First-principles data

According to r2SCAN, CaPt$_2$Ga$_5$ [Immm, no. 71] has a DOS at E$_F$ with SOC of 0.26 per eV per atom.